Calculated properties

compound; symmetry; case; experiment; method; remark; me* [m_0]
14H-silicon carbide; -; +2% biaxial strain in the (0001) plane; unstrained SiC (phase not stated): electron mass = 0.6 m_e (mean value); GFN1-xTB (tight binding); -; 0.64
wurtzite MgTe; P63mc; +0.75% biaxial strain in the (0001) plane; -; optB88-vdW; -; 0.17
Cs₂SrV₄O₁₂; P4/mmm, tetragonal; -; -; PBE+U; doubtful; 2.63
NaLaTi₂O₆ (sodium lanthanum titanate); I4̄2m, tetragonal; -; -; GGA-PBE; doubtful; 0.80
LaTi2TaO8; I-4m2; -; -; GGA-PBE; -; 1.09
Sr₂HfSnO₆; Fm3̄m, cubic; at 6 GPa; -; optB88-vdW; -; 0.36
Zn₆Se₅Te; R3, rhombohedral; -; -; DFT-LDA; -; 0.09
Ba₃HfZr₂O₉; P4/mmm, tetragonal; -; -; GGA-PBE; -; 0.52
cubic perovskite CsCaF3; Pm-3m; -; -; GLLB-SC; -; 0.50
ordered Ga₀.₆Al₀.₄As; Imm2, orthorhombic; -; -; GGA-PBEsol; -; 0.06
AlB₄N₅; R3m, rhombohedral; +2% biaxial strain in the (10-10) plane; -; GGA-PBEsol; -; 0.51
Pb₂CdAs₂; Cmc2₁, orthorhombic; +3% shear strain between [100] and [001]; -; GGA-PBE; doubtful; 0.34
Hf₃Si₃N₈; C2, monoclinic; -; -; r2SCAN meta-GGA; -; 0.69
NaLaZr₂O₆; Pmma, orthorhombic; Pmma order with 67% unlike pairs; -; GGA-PBEsol; doubtful; 0.72
InAl₂N₃; Cmc2₁, orthorhombic; -1% biaxial strain in the (001) plane; -; r2SCAN meta-GGA; -; 0.28
AlB₃N₄; Pmm2, orthorhombic; at 3 GPa; -; GLLB-SC; -; 0.79